HSE06 predicts that the In_Si–Oᵢ complex in elemental silicon (Si) (charge 0, spin 1/2, about Cs symmetry, nucleus: Si with 3 Si at 2.32 to 2.35 Å and 1 In at 2.53 Å, 3.79 Å from the atom with the most spin) (remark: the isotropic part lacks core polarization) has a ²⁹Si a_iso of -47.5 MHz and a ²⁹Si anisotropic HFCC A_aniso (A∥ = A_iso + 2A_aniso) of -16.7 MHz.